[DFT (LDA)] ScZnInO₄ (R3m): hole mass (harmonic mean over directions) = 1.867 m_e
[rev-vdW-DF2] 3R-MoSe₂, 2D sheet, 1 layer: hole mass (harmonic mean over directions) = 0.629 m_e
[DFT (PBEsol)] InAlO3 (R3c): hole mass (harmonic mean over directions) = 2.686 m_e, highest zone-centre vibration of the computed cell = 676.4 cm⁻¹
[r²SCAN+rVV10] ordered W₀.₅Mo₀.₅O₃ (Pmn2₁), 2D sheet, 2 layers: hole mass (harmonic mean over directions) = 1.162 m_e
[r²SCAN+D3(BJ)] ordered Hf₀.₅Zr₀.₅Se₂ (C2/m), 2D sheet, 1 layer: hole mass (harmonic mean over directions) = 0.197 m_e
[r²SCAN+rVV10] ordered Sn₀.₅Ge₀.₅Bi₂Te₄ (C2/m): hole mass (harmonic mean over directions) = 0.105 m_e
[PBE+D3(BJ)] ordered Hf₀.₈Zr₀.₂Se₂ (C2/m), 2D sheet, 2 layers: hole mass (harmonic mean over directions) = 0.178 m_e
[DFT (PBEsol)] ordered Hf₀.₅Zr₀.₅SiO₄ (I-4m2) (remark: doubtful): hole mass (harmonic mean over directions) = 2.183 m_e
[DFT (PBE)] Ga₆BiPO₁₄ (R3m): hole mass (harmonic mean over directions) = 4.149 m_e
[DFT (r2SCAN)] SnPbGe6S3Se5, sheet (remark: doubtful: it relaxed to a cell whose proportions differ from the given one's by over 8%): hole mass (harmonic mean over directions) = 0.770 m_e, energy of mixing from Sn2Ge6S3Se5 and Pb2Ge6S3Se5 as such sheets = -0.992 meV/atom
[LDA (VWN)] skippenite (Bi2Se2Te) (R-3m), sheet, 2 layers: hole mass (harmonic mean over directions) = 0.276 m_e
[DFT (LDA)] ordered Ba₀.₅Sr₁.₅ScNbO₆ (P4mm) (remark: doubtful): hole mass (harmonic mean over directions) = 1.506 m_e
[PBEsol+D3(BJ)] InGa₂P₂As (Imm2): hole mass (harmonic mean over directions) = 0.135 m_e
[PBE+D3(BJ)] As2Se3 (C2/m), sheet, 1 layer: hole mass (harmonic mean over directions) = 0.397 m_e
[DFT (PBEsol)] Mg2AlInP2O10 (P21) (remark: doubtful): hole mass (harmonic mean over directions) = 4.956 m_e
[DFT (PBEsol)] ordered GaAl₀.₅In₀.₅O₃ (R3): hole mass (harmonic mean over directions) = 1.615 m_e, energy of mixing from GaAlO3 and GaInO3 in the R32 structure = 3.804 meV/atom
[DFT (LDA)] ordered Sn₀.₇₅Si₀.₂₅C (P-43m): hole mass (harmonic mean over directions) = 0.499 m_e, shear modulus (Hill average) = 105.7 GPa, Young's modulus (Hill average) = 260.3 GPa, highest zone-centre vibration of the computed cell = 703.4 cm⁻¹, energy of mixing from SiC and SnC in the F-43m structure = 59.71 meV/atom, Poisson's ratio (Hill average) = 0.231
[r²SCAN+rVV10] Li₂NbBiO₆ (R3): hole mass (harmonic mean over directions) = 2.059 m_e, shear modulus (Hill average) = 34.19 GPa, Young's modulus (Hill average) = 89.64 GPa, highest zone-centre vibration of the computed cell = 731.7 cm⁻¹, Poisson's ratio (Hill average) = 0.311, longitudinal speed of sound in a polycrystal = 4.601 km/s
[DFT (r2SCAN)] Cd3Hg3Be2Zn4S12 (Cm): hole mass (harmonic mean over directions) = 0.443 m_e, energy of mixing from CdHgZn2S4 and CdHgBe2S4 in the P3m1 structure = -2.780 meV/atom
[PBE+rVV10L] ordered Sn₀.₂₅Si₀.₇₅C (P-43m): hole mass (harmonic mean over directions) = 0.598 m_e
[DFT (PBE)] ordered Mg₀.₅Zn₀.₅Al₂S₄ (F-43m) (remark: doubtful): hole mass (harmonic mean over directions) = 0.729 m_e
[GLLB-SC] ordered Cd₀.₂Zn₀.₈S₀.₈Te₀.₁Se₀.₁ (Pm): hole mass (harmonic mean over directions) = 0.366 m_e
[PBE+D3(BJ)] InAl3O6 (R3): hole mass (harmonic mean over directions) = 2.248 m_e
[DFT (PBEsol)] ordered WSe₀.₅Te₁.₅ (C2/m): hole mass (harmonic mean over directions) = 1.347 m_e
[SCAN] ordered Hf₀.₅Zr₀.₅Br₄ (P2) (remark: doubtful): hole mass (harmonic mean over directions) = 1.377 m_e
[DFT (PBEsol)] ordered Ba₀.₅Sr₀.₅HfO₃ (I-42m) (remark: doubtful): hole mass (harmonic mean over directions) = 1.496 m_e
[r²SCAN+D3(BJ)] Hf2ZrTiS8 (P2/m), sheet, 3 layers: hole mass (harmonic mean over directions) = 0.251 m_e
[DFT (PBEsol)] BaSr3S6 (Imm2) (remark: doubtful): hole mass (harmonic mean over directions) = 1.012 m_e
[GLLB-SC] BN (Fmm2), sheet, 3 layers: hole mass (harmonic mean over directions) = 0.869 m_e
[DFT (PBE)] ordered Y₂Se₀.₅S₀.₅Te₂ (Imm2): hole mass (harmonic mean over directions) = 0.232 m_e, energy of mixing from Y2SeTe2 and Y2STe2 in the P-6m2 structure = -1.536 meV/atom
[PBE+D3(BJ)] 3R-MoS₂, 2D sheet, 1 layer: hole mass (harmonic mean over directions) = 0.579 m_e
[vdW-DF-C09] ordered W₀.₅Mo₀.₅STe (Cm): hole mass (harmonic mean over directions) = 0.856 m_e